First-principles data

* rammelsbergite (nickel diarsenide): r²SCAN shear modulus 66 GPa, Young's modulus 169 GPa